DFT results

MoRhCu₂ [P4/mmm]
functional: SG4
formation enthalpy: 0.26 eV atom⁻¹

beryllium telluride [P4₂/mnm]
functional: r2SCAN
energy difference ΔE with respect to the wurtzite phase: 63.77 meV atom⁻¹